Simulation summary

Q: What does PET-MAD-S 1.6 (machine-learned potential) give for AlBP₂ (No. 115)?
A: The lowest zone-center optical phonon frequency (negative if imaginary) is 206.6 1/cm.

Task: estimate the r2SCAN result for BaAu₂GaGe (No. 119) ((110) in-plane biaxial strain of -0.75%).
Answer: lowest zone-center optical phonon frequency (negative if imaginary) 56.33 1/cm

Q: What does PBEsol give for PbZrO₃ (No. 74)?
A: The lowest zone-center optical phonon frequency (negative if imaginary) is -57.18 1/cm.

Q: What does r2SCAN give for Mg₂ZnCdPt₂O₈ (No. 44) (uniaxial [010] strain of +1%)?
A: The lowest zone-center optical phonon frequency (negative if imaginary) is 113.9 1/cm, the average electronic part of the relative permittivity is 4.966 and the isotropically averaged refractive index n(λ → ∞) is 2.228.

Task: estimate the PBEsol result for Ba₂Ag₅LaSe₅S (No. 8) ((010) in-plane biaxial strain of +0.5%).
Answer: lowest zone-center optical phonon frequency (negative if imaginary) 34.69 1/cm

Q: What does r2SCAN give for Ta₂Se₃ (No. 11) ((100) in-plane biaxial strain of +1.2%)?
A: The lowest zone-center optical phonon frequency (negative if imaginary) is 66.18 1/cm.

Task: estimate the r2SCAN+D3(BJ) result for Sc2Si4O11 (P-1) (on the lattice of Al2Si4O11).
Answer: lowest zone-center optical phonon frequency (negative if imaginary) -186.1 1/cm

Q: What does r2SCAN give for HgPb₂Br₄ (No. 12)?
A: The lowest zone-center optical phonon frequency (negative if imaginary) is 16.78 1/cm.

Q: What does PET-MAD-S 1.6 (machine-learned potential) give for In₃Al₃P₅Bi (No. 156)?
A: The lowest zone-center optical phonon frequency (negative if imaginary) is 24.57 1/cm.

Task: estimate the r2SCAN result for MoFe₅ (No. 12) (fixed MoCr₅ cell) (remark: doubtful).
Answer: lowest zone-center optical phonon frequency (negative if imaginary) 169.2 1/cm

Q: What does PBEsol give for Zr₂AgCu (No. 99)?
A: The lowest zone-center optical phonon frequency (negative if imaginary) is 124.8 1/cm, the phonon-induced electrical resistivity parallel to the basal plane at room temperature is 15.77 μΩ cm, the phonon resistivity ρ_ph parallel to c at room temperature is 17.55 μΩ cm, the λ is 0.320 and the electronic mean free path ℓ at room temperature is 7.716 nm.

Q: What does SOGGA give for InGa₂AlAs₄ (No. 25) (biaxially strained by +2.4% in the (100) plane, cell otherwise fixed)?
A: The lowest zone-center optical phonon frequency (negative if imaginary) is 52.24 1/cm.

Task: estimate the MACE-MPA-0 (machine-learned potential) result for ZnAl3 (Cmmm).
Answer: lowest zone-center optical phonon frequency (negative if imaginary) 83.00 1/cm

Q: What does HSE06 give for L21 TiNi₂Sn?
A: The lowest zone-center optical phonon frequency (negative if imaginary) is 127.0 1/cm.

Q: What does PET-MAD-S 1.6 (machine-learned potential) give for BaMgAg₂In₂ (No. 164)?
A: The lowest zone-center optical phonon frequency (negative if imaginary) is 41.24 1/cm.

Q: What does PBEsol give for Al₄NAs₂P (No. 160)?
A: The lowest zone-center optical phonon frequency (negative if imaginary) is 59.65 1/cm.

Task: estimate the r2SCAN result for BeCd₂Se₃ (No. 9).
Answer: lowest zone-center optical phonon frequency (negative if imaginary) 43.09 1/cm, average electronic part of the relative permittivity 6.290 and isotropically averaged refractive index n(λ → ∞) 2.508

Q: What does HSE06 give for CaRhPtO₆ (No. 149)?
A: The lowest zone-center optical phonon frequency (negative if imaginary) is -158.3 1/cm.

Task: estimate the PBEsol result for HfZrV₂Ge₂ (No. 107).
Answer: lowest zone-center optical phonon frequency (negative if imaginary) 114.8 1/cm

Task: estimate the r2SCAN result for FePd (I41/amd) (remark: doubtful).
Answer: lowest zone-center optical phonon frequency (negative if imaginary) -236.9 1/cm

Task: estimate the HSE06 result for ZnAsP (No. 24).
Answer: lowest zone-center optical phonon frequency (negative if imaginary) 85.49 1/cm

Task: estimate the PBEsol result for Cu₂ZrTe₃ (No. 12) (at 8 GPa).
Answer: lowest zone-center optical phonon frequency (negative if imaginary) 40.92 1/cm

Task: estimate the r2SCAN result for In (No. 166).
Answer: lowest zone-center optical phonon frequency (negative if imaginary) 13.37 1/cm

Task: estimate the PBEsol result for kesterite Ag₂ZnSnTe₄ ((001) in-plane biaxial strain of +2.25%).
Answer: lowest zone-center optical phonon frequency (negative if imaginary) 29.95 1/cm

Task: estimate the r2SCAN result for CdHgSTe (Cm) (+3.6% shear strain between [010] and [001]).
Answer: lowest zone-center optical phonon frequency (negative if imaginary) 19.31 1/cm

Task: estimate the PET-OMat-S (machine-learned potential) result for LiScAuTl (No. 216).
Answer: lowest zone-center optical phonon frequency (negative if imaginary) 109.5 1/cm, orientation-averaged phonon thermal conductivity at room temperature 2.536 W/mK and direction-averaged lattice contribution to the thermal conductivity at room temperature with every element isotopically pure 2.545 W/mK

Q: What does PBEsol give for ZrTi₂NbN₄ (No. 123)?
A: The lowest zone-center optical phonon frequency (negative if imaginary) is 128.7 1/cm.

Task: estimate the PET-OMat-S (machine-learned potential) result for TaNb3VN5 (P3m1).
Answer: lowest zone-center optical phonon frequency (negative if imaginary) 89.76 1/cm

Q: What does r2SCAN give for ReSTe (No. 216)?
A: The lowest zone-center optical phonon frequency (negative if imaginary) is 91.78 1/cm.

Task: estimate the PET-OMat-S (machine-learned potential) result for orthorhombic Cu₃Ge ((001) in-plane biaxial strain of +1.5%).
Answer: lowest zone-center optical phonon frequency (negative if imaginary) 95.61 1/cm

Task: estimate the r2SCAN result for Ga₂NSb (No. 26).
Answer: lowest zone-center optical phonon frequency (negative if imaginary) 42.50 1/cm

Task: estimate the HSE06 result for ZrAuCuAl (No. 216).
Answer: lowest zone-center optical phonon frequency (negative if imaginary) 105.3 1/cm